Calculated properties

Mn2Pt6Ni (Fmmm) by DFT-PBEsol (remark: not the ground state) => lowest optical phonon frequency at Γ (imaginary shown as negative) 94.92 cm^-1
HfMnIrRh (110) (F-43m), 8.9 Å thick by DFT (LDA) (remark: doubtful: it includes the strain energy of another functional's geometry) => surface energy σ 2.53 J/m^2
Rh3Cu (P-6m2) by DFT (r2SCAN) => density of states within about 0.2 eV of the Fermi energy 1.418 states/eV per atom, mean magnitude of the group velocity on the Fermi surface 3.263 10⁵ m/s
TiSnS3Se (Imm2) by DFT (r2SCAN) => density of states within about 0.4 eV of the Fermi energy 0.145 states/eV per atom
TiSn4S10 (P-3m1), neutral interstitial titanium, relative to the pure elements, supercell of 45 atoms by PET-MAD-S 1.6+D3(BJ) (machine-learned potential) (remark: doubtful) => defect formation enthalpy ΔHf -1.80 eV
LaSe2 (001) (P2_1/c), 12.6 Å thick by r2SCAN+rVV10+SOC (remark: doubtful: it includes the strain energy of another functional's geometry) => surface energy σ 0.90 J/m^2
CoIn2O4 (Fd-3m), neutral cobalt vacancy, calculated in a cell of 28 atoms by PBEsol0 => computed energy gap between occupied and unoccupied states 0.000 eV, M_tot per cell 11 Bohr magnetons, maximum local spin moment 3.047 Bohr magnetons
VInF3 (110) (C2/m), 11.1 Å thick by DFT-PBEsol => maximum local spin moment 1.933 Bohr magnetons